crystal & theory & remark & common logarithm of the high-pressure limiting rate coefficient in cm³ molecule⁻¹ s⁻¹ at 100 °C & common logarithm of the high-pressure limiting rate coefficient in cm³ molecule⁻¹ s⁻¹ at 200 °C & common logarithm of the high-pressure limiting rate coefficient in cm³ molecule⁻¹ s⁻¹ at 300 °C & common logarithm of the high-pressure limiting rate coefficient in cm³ molecule⁻¹ s⁻¹ at 400 °C \\
\hline
Al(CH$_{3}$)$_{3}$ + NH$_{2}$ → Al(CH$_{2}$)(CH$_{3}$)$_{2}$ + NH$_{3}$ (abstraction, gas phase) & transition-state theory with Eckart tunneling on r²SCAN-D4//ωB97X-D3(BJ) & overstated, as the saddle lies below the reactants & -9.2 & -9.2 & -9.3 & -9.5 \\